DFT results

[r2SCAN+rVV10] Ba4N2F in #166: Ba 5p electron count per atom (filled states) = 5.9, barium 5p band centre (filled states only, Fermi level at zero) = -13.80 eV, N 2p electron count per atom (filled states) = 4.7, nitrogen 2p band centre (filled states only, Fermi level at zero) = -1.86 eV, F 2p electron count per atom (filled states) = 5.7, fluorine 2p band centre (filled states only, Fermi level at zero) = -7.10 eV